r²SCAN+rVV10 predicts that the copper(001)–tin dioxide (101) interface has an interfacial separation of 1.65 Å.
r²SCAN+rVV10 predicts that the ruthenium(0001)–V-terminated vanadium aluminum carbide (0001) interface has an interfacial separation of 2.12 Å.
r²SCAN+rVV10 predicts that the hafnium(0001)–hafnium silicate (100) interface has an interfacial separation of 1.57 Å.
r²SCAN+rVV10 predicts that the titanium aluminide (101)–Zr-terminated strontium zirconate (101) interface has an interfacial separation of 1.55 Å.
r²SCAN+rVV10 predicts that Nb(110) on ZrO2(100) (polar orthorhombic hafnia structure) has an interfacial separation of 1.38 Å.
r²SCAN+rVV10 predicts that the silver(111)–calcium carbonate (10−14) interface has an interfacial separation of 2.52 Å.
r²SCAN+rVV10 gives Cd(0001) on YF3(001) (β-YF3 structure) an interfacial separation of 2.48 Å.
r²SCAN+rVV10 gives Rh(111) on ZrO2(110) (polar orthorhombic hafnia structure) an interfacial separation of 2.07 Å.
r²SCAN+rVV10 predicts that the gold(111)–4H-structured silicon carbide (10−10) interface has an interfacial separation of 1.78 Å.
r²SCAN+rVV10 predicts that the lead(001)–hafnium silicate (100) interface has an interfacial separation of 2.53 Å.
r²SCAN+rVV10 gives Re(0001) on CoSi2(111) (fluorite structure) an interfacial separation of 2.00 Å.
r²SCAN+rVV10 predicts that Pb(111) on C(0001) (graphite structure) has an interfacial separation of 3.58 Å.
r²SCAN+rVV10 predicts that the CuPd(110)–N-terminated ditantalum nitride (11−21) interface has an interfacial separation of 1.51 Å.
r²SCAN+rVV10 predicts that Sb(0001) on ZrO2(001) (tetragonal zirconia structure) has an interfacial separation of 2.59 Å.
r²SCAN+rVV10 gives the vanadium(110)–MoN-terminated molybdenum mononitride (11−20) interface an interfacial separation of 1.62 Å.
r²SCAN+rVV10 predicts that the nickel monoaluminide (110)–yttrium fluoride (010) interface has an interfacial separation of 2.54 Å.